compound	system	method	remark	result
wurtzite AlN with Mg on 12.5% of the cation sites and Mo on 4.17% of the cation sites	stress-free, one quasi-random Al40Mg6Mo2N48 cell, lowest unconstrained path found for polarization reversal in 48 formula units	LDA	not checked against measurements	switching barrier 74.9 meV per formula unit
amorphous In-Ga-Zn-O (In:Ga:Zn = 2:2:1)	O atom (bonded to 2 Ga and 1 Zn; 3.83 Å from the defect) at interstitial H (charge +1; as a hydroxyl; nearest metals Ga at 2.5 Å, Zn at 2.6 Å, In at 2.8 Å, In at 2.8 Å and In at 3.0 Å)	LAK on r2SCAN geometries	such values missed their lab check; a learned potential made the glass	quadrupole coupling C_Q of ¹⁷O 3.84 MHz
SiO2(101) (α-cristobalite, single SiOH: 4.9 nm⁻²)	Hf atom (in Cl2HHfSe; bonded to 2 Cl and Se, and to 2 O of the surface) of the adsorbed product of the step O-HfCl3* + H2Se → O-HfCl2(SeH)* + HCl (earlier: HfCl4 binds at O-H and loses Cl as HCl), surface coverage 0.61 nm⁻²	r2SCAN+rVV10	the product may have lower forms	shortest bond length Hf-Cl 2.32 Å; longest bond length Hf-Cl 2.36 Å; bond length Hf-Se 2.61 Å; shortest bond length Hf-O (to the surface) 1.93 Å; longest bond length Hf-O (to the surface) 2.34 Å; height above the adsorbate-free surface's top heavy atom 1.3 Å
gas-phase dissociative ionization e⁻ + Ru(PhEt)(cod) → Ru(PhEt) + cod⁺ + 2 e⁻	PhEt: ethylbenzene, cod: 1,5-cyclooctadiene	ωB97M-V//ωB97X-D3(BJ)	not checked against measurements; the double hybrid and the other functionals disagree	thermochemical threshold energy at 0 K 12.13 eV
gas-phase DEA channel SnF4(thf) + e⁻ → F⁻ + SnF3(thf)	thf: tetrahydrofuran	PBE0-D3(BJ)//ωB97X-D3(BJ)	not checked against measurements	thermochemical threshold energy at 0 K 1.41 eV
bare β-Si3N4(0001)	O atom (bonded to C, and to Si of the surface) of intact adsorbed CO, coverage 0.67 per nm²	r2SCAN on r2SCAN+rVV10 geometries	the surface is metastable, as it has a lower form	Bader charge of O (ground state) -1.27 e
a-Al2O3 on a-InGaZnO4	O atom (bonded to 4 Al at 1.85 to 1.98 Å; 4.0 Å from the defect's centre; 1.1 Å into the amorphous Al2O3 from the interface) at an O vacancy (charge +2; 5.1 Å into the amorphous Al2O3 from the interface) in a stack	HSE06	one small model of the interface; includes a wider rearrangement of the stack	intrinsic-atomic-orbital (IAO) charge of O (ground state) -0.86 e
amorphous InGaZnO4 (a-InGaZnO4)	In atom (neighbours O at 2.14, 2.16, 2.18, 2.19, 2.23 and 2.27 Å; nearest metal Zn at 3.08 Å; 6.01 Å from the defect) at an O vacancy (charge +1; the missing O was bonded to 2 In, 1 Ga and 1 Zn; nearest metals Zn at 2.2 Å, In at 2.3 Å, In at 2.3 Å, Ga at 2.5 Å and Zn at 3.3 Å)	LAK on r2SCAN geometries	a learned potential made the glass; the structure isn't a minimum in HSE06; it may ionize in a larger cell; this form is never the stable one in HSE06	net s spin on the atom (in its PAW sphere) 0.002 electrons; net p spin on the atom (in its PAW sphere) 0.001 electrons; net d spin on the atom (in its PAW sphere) 0.000 electrons
bare NiAl(110) surface	N atom (bonded to N and C, and to Al of the surface) of intact adsorbed benzotriazole, surface coverage 1.08 nm⁻²	PBEsol ΔSCF on r2SCAN+rVV10 geometries	its lab check passed, but had no case like this	core-level N 1s binding energy (from the Fermi level, calibrated to one measured line) 399.67 eV
gaseous W(CH3N(CH3)NH)Cl4	-	ωB97M-V//ωB97X-D3(BJ)	-	ground-state spin multiplicity 2
clean Ir(111)	reaction MoF6 → MoF5* + F* (dissociative adsorption), 1.02 nm² simulation cell	r2SCAN+rVV10	other bonds change too	zero-point correction to the activation barrier (from the adsorbed state) 0.01 eV; zero-point correction to the transition-state energy (relative to the separated reactants) -0.01 eV; zero-point correction to the reaction energy (from the separated reactants to the product) -0.01 eV
bare Mo(110) versus amorphous SiO2 with 4.1 OH per nm²	initial uptake of tricarbonyl(trimethylenemethane)ruthenium after the inhibitor pyridine (100 Pa; a layer with a one-molecule gap in each cell wherever it stays), precursor at 10 Pa	transition-state theory on optB88-vdW//r2SCAN+rVV10 (no better than guessing on published processes)	r2SCAN+rVV10 missed its lab check on sticking probabilities; first steps on ideal surfaces, not a film's selectivity; one patch of a glass that a learned potential made; the reference surface relaxed to a lower form; the slab has a lower form; this approach missed its lab check on selectivity; uptake on Mo(110) is rough	log10 of the uptake rate on Mo(110) over that on SiO2 (150 °C) -6.9
the 180° domain wall on (100) in polar orthorhombic (Pca21) Hf0.5Zr0.5O2	with the tetragonal pattern kept and the polar layers in register, cations ordered in planes that alternate along c, at +2% biaxial strain across the polar axis	r2SCAN+rVV10	not checked against measurements; the cell's two walls differ	wall energy 199.6 mJ/m²; barrier for the whole wall to move one step (with oxygen staying in its cation tetrahedron) 105.2 mJ/m²; field that removes the barrier for the whole wall to move at 0 K (with oxygen staying in its cation tetrahedron) 11 MV/cm
Zn(C3H4N2)(H2O)5²⁺ (aq)	octahedral, singlet, ligand bound by 1 ring N, protonated at ring N; ligand, in any protonation state: pyrazole	B3LYP-D4/C-PCM with 12 explicit outer waters	-	mean bond length from Zn to the ligand's ring N 2.077 Å; mean bond length from Zn to water 2.163 Å; number of hydrogen bonds donated to the outer waters 9; number of hydrogen bonds accepted from the outer waters 2
the gas-phase dissociative ionization e⁻ + ReO3F → ReO2F⁺ + O + 2 e⁻	-	CCSD(T)//ωB97X-D3(BJ)	not checked against measurements; some of this molecule's thresholds have a large triples correction	thermochemical threshold energy at 0 K 16.04 eV
gas-phase dissociation TiF4(NCMe)⁻ (in loosely held pieces) → TiF3(NCMe) + F⁻	NCMe: acetonitrile	ωB97M-V//ωB97X-D3(BJ)	not checked against measurements	dissociation energy at 0 K 3.65 eV
gas-phase reaction AlH3 → AlH2 + H	-	r2SCAN-D4//PBE0-D3(BJ)	not checked against measurements	reaction enthalpy at 298 K 337.1 kJ/mol
surface reaction MoO(NH2)Cl4(ads) → MoO(NH2)Cl3(ads) + Cl(ads) on the Mo/N-terminated (001) plane of β-Mo2N	-	harmonic transition-state theory on RPBE//rev-vdW-DF2	-	log10 of the forward rate constant in s⁻¹ (200 °C) 11.3; log10 of the forward rate constant in s⁻¹ (300 °C) 11.6; log10 of the forward rate constant in s⁻¹ (400 °C) 11.7; log10 of the backward rate constant in s⁻¹ (300 °C, per site at unit coverages) -15.5
clean anatase TiO2(101) with adsorbed N2H4	molecularly adsorbed at 0.86 per nm²	r2SCAN+rVV10	-	shortest bond from adsorbate N to surface Ti 2.22 Å; shortest hydrogen bond (N-H···O, from the adsorbate's H to the acceptor) 2.12 Å; largest change in N-N bond length on adsorption 0.024 Å; largest change in N-H bond length on adsorption 0.009 Å
Gd,F-codoped polar orthorhombic ZrO2 (Pca2₁) with Gd on 6.25% of cation sites and F on 3.12% of anion sites	fully relaxed Zr30Gd2O62F2 supercell, one special quasi-random structure	r2SCAN+rVV10	-	density 6.153 g/cm³; effective polar phonon frequency 300 cm-1
the gas-phase reaction TaF3Cl2 → TaF3Cl + Cl	-	a collision-limit estimate on ωB97M(2)//PBE0-D3(BJ)	not checked against measurements	log10 of an upper bound on the high-pressure rate constant in s⁻¹ (200 °C) -27.1; log10 of an upper bound on the high-pressure rate constant in s⁻¹ (300 °C) -19.3; log10 of an upper bound on the high-pressure rate constant in s⁻¹ (400 °C) -13.8
gaseous Si(CH3)3(OCH(CH2N(CH3)2)(CH3))	10 Pa in 100 Pa of N2	unimolecular rate theory on ωB97M(2)//PBE0-D3(BJ)	the same calculation in ωB97M-V missed its lab check on main-group rates; faster routes may be missing	log10 of an upper bound on the total one-step unimolecular decomposition rate in s⁻¹ (100 °C) -22.8; log10 of an upper bound on the total one-step unimolecular decomposition rate in s⁻¹ (200 °C) -14.4; log10 of an upper bound on the total one-step unimolecular decomposition rate in s⁻¹ (300 °C) -8.1; log10 of an upper bound on the total one-step unimolecular decomposition rate in s⁻¹ (400 °C) -3.7; temperature at which an upper bound on the total one-step unimolecular decomposition rate reaches 0.01 s⁻¹ 445 °C
bare CoSi2(111), ending in a Si-Co-Si trilayer	surface Si atom (bonded to 3 Co and 2 Si, and to S of the adsorbate; level with the adsorbate-free surface's top heavy atom) beside intact adsorbed COS, coverage 0.91 per nm²	r2SCAN on r2SCAN+rVV10 geometries	at best metastable, as a reacted form is lower	Bader charge of Si (ground state) 0.95 e; Bader charge of Si (with the core hole, counting its charge) -0.06 e
gaseous SiCl(NCO)	name: chloro(isocyanato)silicon	ωB97M-V//ωB97X-D3(BJ)	-	Si 3p share of the extra electron's orbital in the relaxed anion 84 %; Cl 3p share of the extra electron's orbital in the relaxed anion 6 %; root-mean-square radius of the extra electron's orbital in the relaxed anion 2.1 Å